Calculated properties

| Compound | System | Method | Remark | Reaction energy (each species adsorbed separately) [eV] |
|---|---|---|---|---|
| the reaction N2O* → N2* + O* on Mo(110) precovered with 2.7 CH2CHCH2 per nm² | 1.12 nm² cell | RPBE//rev-vdW-DF2 | not checked against measurements; an adsorbed state may be short-lived; it may split as it lands | -3.02 |
| CH$_{3}$NC(CH$_{3}$)NCH* → CH$_{3}$NC(CH$_{3}$)NC* + H* on Co(0001) | - | rev-vdW-DF2 | not checked against measurements | -0.18 |